{"formula": "monoclinic TiO(20-1) on cubic SrS(100), coincidence cell 2", "xc": "r2SCAN+rVV10", "remark": "this method failed a lab check: work of separation", "work of separation per unit area [J m-2]": 0.700}